Li2YAsO (P4/mmm) | r²SCAN | mean atoms-in-molecules (AIM) charge on Li: 0.88 e | mean atoms-in-molecules (AIM) charge on Y: 1.89 e | mean atoms-in-molecules (AIM) charge on As: -2.02 e | mean atoms-in-molecules (AIM) charge on O: -1.64 e